Simulation summary

rVV10 predicts that the tungsten tin telluride WSnTe₄ in P1, No. 1 has a cell volume per atom of 31 Å³ per atom.

DFT-HSE06 predicts that a neutral Bi vacancy (site 2 of 2) in Bi3AsSe2 in C2/c (36-atom cell) (remark: doubtful: the cells may differ in a second way, such as a distortion that only some of them made, so their differences needn't come from the stated change) has a density of states N(E) averaged over approximately E_F ± 0.4 eV of 0.321 states/eV per atom.

DFT-r2SCAN predicts that the point defect V_O⁰ (next to 1 Ca and 3 In) in calcium indium oxide CaIn₅O₈ in F4̄3m, No. 216 (56-atom supercell, referenced to the pure elements) (remark: doubtful) has a defect formation energy of 4.8 eV.

DFT (LDA) gives the (100) surface of Zr3SnN in Cmcm (3.4 Å film) (remark: doubtful: it includes the strain energy of another functional's geometry) a surface formation energy of 2.1 J m-2.

HSE06+D3(BJ) gives the point defect Se_Te in vanadium telluride V₂Te in P4/nmm, No. 129 (substitution level 1/8) a density of states N(E) averaged over approximately E_F ± 0.4 eV of 0.511 states/eV per atom.

DFT-PBEsol gives FeCo6Pd in P3m1 an E_f of 0.1 eV/atom.

DFT-PBEsol gives intermetallic Pd₃CoPtNi₇ in Pmm2, No. 25 a net spin moment of 0.7 Bohr magnetons per atom.

rev-vdW-DF2 gives the point defect V_Se⁰ (site 3 of 3) in ordered GaTe₀.₅Se₀.₅ in P3m1, No. 156 (36-atom supercell, referenced to the pure elements) a defect formation energy of 3.1 eV.